First-principles data

r2SCAN+U+rVV10 run on CoSb2F12 in P-1 finished: elastic stiffness C11 = 47.9 GPa, elastic stiffness C12 = 16.1 GPa, elastic stiffness C13 = 14.9 GPa, elastic stiffness C22 = 70.9 GPa, elastic stiffness C23 = 20.7 GPa, elastic stiffness C33 = 43.8 GPa